[DD-PBE0 on HSE06 geometries] monoclinic hafnium(IV) oxide, nearest-neighbor Y_Hf–W_Hf pair, charge -1, spin 1, about C1 symmetry, nucleus: Hf with 7 O at 2.04 to 2.24 Å, 3.4 Å from the atom with the most spin (remark: hardly checked against measurements for such a metal; the isotropic part lacks core polarization): Hf-177 isotropic HFCC = 8.58 MHz, axial part (A∥ − A_iso)/2 of the ¹⁷⁷Hf hyperfine tensor = 0.27 MHz
[DD-PBE0 on HSE06 geometries] cubic Y2O3 [Ia-3], Ca on Y's site next to Hf on Y's site, charge -1, spin 1/2, on the Y site with 6 O at a mean 2.28 Å and the Y site with 6 O at a mean 2.28 Å, about C1 symmetry, nucleus: Hf with 6 O at 2.06 to 2.20 Å, part of the defect, 3.53 Å from the atom with the most spin (remark: hardly checked against measurements for such a metal; the isotropic part lacks core polarization): Hf-177 isotropic HFCC = 9.84 MHz, axial part (A∥ − A_iso)/2 of the ¹⁷⁷Hf hyperfine tensor = 0.14 MHz
[DD-PBE0 on HSE06 geometries] hafnium zirconate (HfZrO4) [Pc], nearest-neighbor Si_Hf–Ga_Hf pair, polar orthorhombic phase, Hf and Zr in alternate (001) planes, charge 0, spin 1/2, about C1 symmetry, nucleus: Hf with 7 O at 2.10 to 2.27 Å, 3.61 Å from the atom with the most spin (remark: a lower, rearranged state exists; the isotropic part lacks core polarization): Hf-177 isotropic HFCC = -7.94 MHz, axial part (A∥ − A_iso)/2 of the ¹⁷⁷Hf hyperfine tensor = 0.36 MHz
[HSE06 hybrid DFT] aluminium nitride (AlN), nearest-neighbor Vac_N–Hf_Al pair, charge 0, spin 1, about Cs symmetry, nucleus: Hf with 4 N at 2.07 to 2.90 Å, part of the defect and with the most spin (remark: hardly checked against measurements for such a metal; the orbital term is left out, and may be large; the isotropic part lacks core polarization): Hf-177 isotropic HFCC = 22.0 MHz, axial part (A∥ − A_iso)/2 of the ¹⁷⁷Hf hyperfine tensor = 7.46 MHz
[HSE06 hybrid DFT] hafnon (hafnium(IV) silicate), nearest-neighbor N_O–Al_Si pair, charge +1, spin 1/2, about C1 symmetry, nucleus: Hf with 7 O at 2.01 to 2.43 Å and 1 N at 2.15 Å, 2.15 Å from the atom with the most spin (remark: this charge is never the stable one; the isotropic part lacks core polarization): Hf-177 isotropic HFCC = -14.6 MHz, axial part (A∥ − A_iso)/2 of the ¹⁷⁷Hf hyperfine tensor = -0.75 MHz
[HSE06 hybrid DFT] monoclinic zirconium(IV) oxide, nearest-neighbor N_O–Hf_Zr pair, charge +2, spin 1/2, on the O site with 3 Zr at a mean 2.09 Å, about C1 symmetry, nucleus: Hf with 6 O at 2.06 to 2.25 Å and 1 N at 2.24 Å, part of the defect, 2.24 Å from the atom with the most spin (remark: the isotropic part lacks core polarization): Hf-177 isotropic HFCC = -15.5 MHz, axial part (A∥ − A_iso)/2 of the ¹⁷⁷Hf hyperfine tensor = -0.82 MHz
[DD-PBE0 on HSE06 geometries] α-quartz germanium(IV) oxide [P3121], nearest-neighbor Si_Ge–Hf_Ge pair, charge +1, spin 1/2, about C1 symmetry, nucleus: Hf with 4 O at 1.90 to 2.10 Å, part of the defect, 2.1 Å from the atom with the most spin (remark: HSE06, which gave the structure, may spread the hole too far; the isotropic part lacks core polarization): Hf-177 isotropic HFCC = -26.4 MHz, axial part (A∥ − A_iso)/2 of the ¹⁷⁷Hf hyperfine tensor = 1.71 MHz
[HSE06 hybrid DFT] β-gallium sesquioxide [C2/m], nearest-neighbor Li_Ga–Hf_Ga pair, charge 0, spin 1/2, on the Ga site with 6 O at a mean 2.00 Å and the Ga site with 6 O at a mean 2.00 Å, about C1 symmetry, nucleus: Hf with 6 O at 1.93 to 2.23 Å, part of the defect, 4.73 Å from the atom with the most spin (remark: the isotropic part lacks core polarization): Hf-177 isotropic HFCC = -0.12 MHz, axial part (A∥ − A_iso)/2 of the ¹⁷⁷Hf hyperfine tensor = 0.03 MHz